Simulation summary

- diamond cubic Si (space group Fd-3m), Sb on Si's site next to a vacancy of Si, charge -2, spin 1/2, about D3d symmetry, nucleus: Si with 4 Si at 2.36 to 2.38 Å, 3.95 Å from the atom with the most spin, mean of 6 alike: DD-PBE0 on HSE06 geometries (remark: probably depends on the cell's size; sensitive to the k-mesh) net spin on the atom (in its Voronoi cell) 0.010 electrons
- (CH3)3CN adlayer on the Si-terminated TaSi2(10-12) surface, cell cross-section 2.04 nm^2: optB88-vdW//rev-vdW-DF2 (remark: not checked against measurements) mean formation energy per adsorbate (3.9 per nm², against CH4(g), NH3(g) and H2(g)) 2.01 eV
- MoO2Br2···cyclo[OSiH2OSiH2] reactant complex leading to MoO2(OSiH2OSiH2Br)Br in the gas phase, singlet; second reactant: a molecular model of a siloxane ring of two Si; surface modeled: silica: PBE0-D3(BJ)//ωB97X-D3(BJ) (remark: not checked against measurements) enthalpy at 298 K relative to the separated reactants -52.0 kJ/mol
- gas-phase reaction [ZrH4]2 → 2 ZrH4: a collision-limit estimate on PBE0-D3(BJ) (remark: not checked against measurements) log10 of an upper bound on the high-pressure rate constant in s⁻¹ (200 °C) -5.1, log10 of an upper bound on the high-pressure rate constant in s⁻¹ (300 °C) -1.4, log10 of an upper bound on the high-pressure rate constant in s⁻¹ (400 °C) 1.2
- interstitial O in amorphous In-Zn oxide (In:Zn = 1:5), at a site where it rests at charge 0 as a peroxide ion, with O bonded to Zn at 1.99 Å, In at 2.21 Å, and O bonded to Zn at 2.03 Å, In at 2.20 Å, In at 2.47 Å: HSE06 (relaxed in HSE06) (remark: a learned potential made the glass; not checked against measurements, and a related check on crystals missed; one site in one model; includes a lasting rearrangement of the glass) transition level below conduction band (0/-1) 0.34 eV, transition level below conduction band (-1/-2) 1.12 eV, transition level above valence band (0/-1) 1.80 eV, transition level above valence band (-1/-2) 1.02 eV
- α-cristobalite SiO2(101) with 4.9 Si-CH3 per nm², etch step (*O)3Si(CH3) + HF(g) → (*O)3SiF + CH4(g) (HF replacing CH3), 1.63 nm^2 surface supercell: ωB97M-V//r²SCAN+rVV10 (remark: not checked against measurements) adsorption energy before reaction (negative if bound) -0.41 eV, reaction energy (from the separated reactants to the separated products) -1.59 eV, reaction energy (from the separated reactants to the adsorbed products, before desorption) -1.67 eV, desorption energy of the gaseous product 0.07 eV
- m-HfO2, oxygen self-interstitial (O_{i}), charge +2, atom: Hf with 8 O at 2.04 to 2.27 Å, 2.3 Å from the defect: PBEsol ΔSCF on r²SCAN geometries (remark: such values missed their lab check, which had only other elements; the frozen core may make Hf's shifts 10 to 20% too large) core-level Hf 4f binding-energy shift (relative to the perfect crystal) 0.67 eV
- β-Si3N4 (space group P6_3/m, #176), phosphorus substituting for nitrogen (PN), charge +1, spin 1/2, on the N site with 3 Si at a mean 1.73 Å, about C3h symmetry, nucleus: N with 3 Si at 1.71 to 1.74 Å, 2.99 Å from the atom with the most spin, mean of 6 alike: PBEsol on HSE06 geometries (remark: this charge is never the stable one) isotropic ¹⁴N hyperfine coupling a 1.36 MHz, axial ¹⁴N hyperfine coupling b (A∥ = a + 2b) 0.77 MHz, quadrupole coupling eQVzz/h of ¹⁴N -2.00 MHz, net spin on the atom (in its Voronoi cell) 0.013 electrons
- 4H-SiC, iridium at an interstitial site (Ir_{i}), M_tot = 1 μ_B at q = 0, M_tot = 0 μ_B at q = -1: HSE06 hybrid DFT transition level above valence band (0/-1) 1.98 eV, transition level below conduction band (0/-1) 1.16 eV
- amorphous In-Ga-Zn oxide (In:Ga:Zn = 2:1:2), O atom (bonded to 1 In, 1 Ga and 1 Zn at 1.85 to 2.18 Å), defect-free, quenched sample 2: r2SCAN meta-GGA (remark: such values missed their lab check; a learned potential made the glass; the sign means little, as η is near 1) quadrupole coupling C_Q of ¹⁷O 4.06 MHz, field-gradient asymmetry η 0.94
- low-density a-InGaZnO4 (ρ = 5.53 g/cm³), O atom (bonded to 1 In, 2 Ga and 1 Zn; 3.92 Å from the defect) at an O vacancy holding one H (charge +1; as H on metal; the missing O was bonded to 2 In and 1 Zn; nearest metals In at 2.1 Å, In at 2.1 Å, Zn at 2.7 Å, Zn at 3.6 Å and Zn at 3.6 Å): r2SCAN meta-GGA (remark: not checked against measurements; a learned potential made the glass; without the cell's charged background, about 0.2 eV higher per unit of positive charge; with the core hole its sign may differ) initial-state O 1s binding-energy shift (relative to its element's mean in the defect-free film) 0.12 eV, initial-state O 1s binding-energy shift (relative to the same atom without the defect) 0.18 eV
- hydroxylated α-Al2O3(0001) termination with 15.3 μ-OH/nm², Cl atom (in Cl3Zr; bonded to Zr; accepting an H bond from O; Cl-Zr 2.46 Å) of the adsorbed product of the step O-H* + ZrCl4 → O-ZrCl3* + HCl, surface coverage 0.73 nm⁻²: HSE06 ΔSCF on r²SCAN+rVV10 geometries (remark: its lab check passed, but had no case like this; the product may have lower forms) core-level Cl 2p3/2 binding energy (from the vacuum level of the adsorbate-free surface, calibrated to one measured line) 202.38 eV
- MoI3 adsorbed on Mo(111): RPBE//rev-vdW-DF2 (remark: the same calculation in rev-vdW-DF2 missed its lab check) adsorption energy (negative if bound) -6.45 eV, formation energy (against Mo(s), HI(g) and H2(g)) -6.10 eV
- amorphous oxide with a metal composition of In:Ga:Zn = 1:1:2, Zn atom (bonded to 3 O; to 4 O without the defect; 2.19 Å from the defect) at an O vacancy (charge 0; the missing O was bonded to 1 In and 2 Zn; nearest metals In at 1.8 Å, Zn at 1.8 Å, Zn at 2.2 Å, Zn at 2.8 Å and In at 3.4 Å): r2SCAN meta-GGA (remark: not checked against measurements; a learned potential made the glass; with the core hole its sign may differ) initial-state Zn 1s binding-energy shift (relative to its element's mean in the defect-free film) 0.51 eV, initial-state Zn 1s binding-energy shift (relative to the same atom without the defect) 0.59 eV
- Ti(HI)NI on N/Ti-terminated TiN(100): RPBE//rev-vdW-DF2 (remark: the same calculation in rev-vdW-DF2 missed its lab check) formation energy (against Ti(s), HI(g), NH3(g) and H2(g)) -1.33 eV
- SrTiO3 in the perovskite structure with 6 Y and 6 Al substituting for Sr and Ti, respectively, per 8 f.u., one quasi-random cell, stress-free, space group Pm: r²SCAN+rVV10 (remark: not checked against measurements) effective coordination number of Y 7.8, largest displacement of Y from its ideal site 0.30 Å, mean bond length of Al 1.909 Å, shortest bond of Al 1.885 Å, effective coordination number of Al 6, largest displacement of Al from its ideal site 0.04 Å